RuLiO3 [Pmmm], on the lattice of RuAgO3 | hybrid DFT (HSE06) | calculated VBM–CBM gap 0.00 eV